First-principles data

Crystal & Space group & Case & Theory & Remark & Result \\
\hline
ordered Sc$_{0.5}$Al$_{0.5}$N & Pmmn & uniaxially strained by +3% along [100], zero transverse strain & SevenNet-l3i5 (machine-learned potential) & - & E$_{strained}$ − E$_{unstrained}$ 11.30 meV per atom; uniaxial stress (+ tensile, − compressive) 11.65 GPa \\
CdSnAsSb & R3m & +1.5% uniaxial deformation along [0001] & PET-OMat-S (machine-learned potential) & - & E$_{strained}$ − E$_{unstrained}$ 1.220 meV per atom; uniaxial stress (+ tensile, − compressive) 0.777 GPa \\
MgSbO$_{2}$F & P2$_{1}$/m & +2% uniaxial deformation along [001] & LDA & - & E$_{strained}$ − E$_{unstrained}$ 1.356 meV per atom; uniaxial stress (+ tensile, − compressive) 1.805 GPa \\
MgCdZn2Se2S2 & C2 & -2.25% biaxial strain in the (001) plane & r2SCAN & - & E$_{strained}$ − E$_{unstrained}$ 6.312 meV per atom; direction-averaged in-plane stress σ$_{ip}$ (positive for tension) -1.940 GPa \\
rubidium indium thallium selenide (RbIn$_{2}$TlSe$_{4}$) & P$\bar{6}$m2 & (10$\bar{1}$0) plane strained biaxially by +2%, remaining dimensions unchanged & SevenNet-0 (machine-learned potential) & - & E$_{strained}$ − E$_{unstrained}$ 4.692 meV per atom; direction-averaged in-plane stress σ$_{ip}$ (positive for tension) 1.220 GPa \\
SrCu2O2 & I41/amd & +2% uniaxial strain along [001], other dimensions held & PBEsol+D3 & - & E$_{strained}$ − E$_{unstrained}$ 3.834 meV per atom; uniaxial stress (+ tensile, − compressive) 4.321 GPa \\
Ag$_{2}$HgSnS$_{2}$Se$_{2}$ & Fmm2 & (001) in-plane biaxial strain of -2.4% & r2SCAN & - & E$_{strained}$ − E$_{unstrained}$ 4.176 meV per atom; direction-averaged in-plane stress σ$_{ip}$ (positive for tension) -1.077 GPa \\
AuGaTe2 & P1 & -1% biaxial strain in the (001) plane & rVV10 & - & E$_{strained}$ − E$_{unstrained}$ 1.242 meV per atom; direction-averaged in-plane stress σ$_{ip}$ (positive for tension) -0.662 GPa \\
EuGe2-type barium silicide & - & (0001) in-plane biaxial strain of -1.5% & PET-OMAD-S (machine-learned potential) & - & E$_{strained}$ − E$_{unstrained}$ 3.744 meV per atom; direction-averaged in-plane stress σ$_{ip}$ (positive for tension) -1.593 GPa \\
half-Heusler HfPdSn & - & (111) in-plane biaxial strain of -1.2% & PET-OMat-S (machine-learned potential) & - & E$_{strained}$ − E$_{unstrained}$ 4.218 meV per atom; direction-averaged in-plane stress σ$_{ip}$ (positive for tension) -2.711 GPa \\
rubidium rhenium chloride (RbReCl$_{6}$) & R$\bar{3}$ & (10$\bar{1}$0) plane strained biaxially by +1%, remaining dimensions unchanged & SevenNet-0 (machine-learned potential) & - & E$_{strained}$ − E$_{unstrained}$ 0.294 meV per atom; direction-averaged in-plane stress σ$_{ip}$ (positive for tension) 0.151 GPa \\
cadmium iron silicide (Cd$_{2}$Fe$_{3}$Si) & R$\bar{3}$m & (0001) in-plane biaxial strain of +1.6% & LDA & doubtful & E$_{strained}$ − E$_{unstrained}$ 5.613 meV per atom \\